First-principles data

compound  symmetry  functional  result
Ca2IrPdN  P4/mmm  r2SCAN meta-GGA  worst-axis resistivity scaling figure of merit ρ_0 × λ 39.2 ×10⁻¹⁶ Ω m²
CaAu2Ga2  I4/mmm  r2SCAN meta-GGA  shear elastic modulus 17.0 GPa; modulus of elasticity 47.6 GPa; Poisson's coefficient ν 0.40; calculated density 9.30 g/cm3; inverse volume compressibility 78.1 GPa; universal elastic anisotropy index 0.82
KAcPdO3  C2/m  r2SCAN meta-GGA  principal EFG component V_zz at the K site -0.98 ×10²¹ V/m²; EFG asymmetry parameter η at the K site 0.89; unsigned quadrupole coupling constant (QCC) of K 1.44 MHz; highest zero-field quadrupole resonance frequency of the K nuclei 0.807 MHz; principal EFG component V_zz at the Ac site 11.4 ×10²¹ V/m²; EFG asymmetry parameter η at the Ac site 0.67
La2Pd4Pt2Si  I4/mmm  r2SCAN meta-GGA  intensity reflection coefficient at 450 nm 45 %; intensity reflection coefficient at 550 nm 46 %; intensity reflection coefficient at 633 nm 52 %; intensity reflection coefficient at 650 nm 53 %